Zn3SSeTe [P3m1], (11-20) surface, 8.1 Å film by PBE0@PBE => valence band maximum below the vacuum level 6.45 eV
(100) GeHfO4 surface [Cmmm], 13.1-Å-thick slab by PET-OMat-S (machine-learned potential) => surface energy per unit area 0.80 J/m^2
ordered Ge2.5Si1.5C [R3m] by PBE+D3 (remark: doubtful: it includes the strain energy of another functional's geometry) => enthalpy of formation 0.48 eV atom⁻¹
ScTaPd6 [P4/mmm], Cd incorporated on the Sc sublattice, sublattice concentration 1/4 by PET-OMAD-S (machine-learned potential) => substitution energy E_sub 1.62 eV
ScZr3Si4 [Imm2] by WC => density of states within about 0.4 eV of the Fermi energy 0.387 states/eV per atom
HfSnSi2O8 [P1] by LDA (remark: doubtful: it includes the strain energy of another functional's geometry) => formation energy referenced to the C2 phases of SnSiO4 and HfSiO4 9.285 meV atom⁻¹
SbVC2 [R3m], neutral V-on-Sb antisite, 28-atom cell, from the pure elements by PBE => formation energy -0.82 eV
ordered W0.5Mo0.5Te2 [C2/m] by rev-vdW-DF2 => unit cell dimension a 28.93 Å, length of lattice vector b 3.540 Å, c 6.132 Å, density 8.552 g/cm³, mean nearest-neighbour distance 2.731 Å, conventional unit cell angle β 102.2 deg